First-principles data

At the r²SCAN+rVV10 level, the etch step (*O)SiCl3 + HCl(g) → *OH + SiCl4(g) (HCl breaking the last Si-O back bond; once the site has reacted with 1 HCl) on α-quartz SiO2(0001) with 9.7 geminal silanols per nm² (1.44 nm² cell) shows a Si-Cl distance at the transition state (a bond that the reaction forms) of 2.38 Å, a O-H distance at the transition state (a bond that the reaction forms) of 1.32 Å, a chlorine–hydrogen separation in the transition state for the bond that breaks of 1.46 Å, a silicon–oxygen separation in the transition state for the bond that breaks of 1.75 Å and a lower bound on the magnitude of the TS imaginary frequency of 766 cm-1.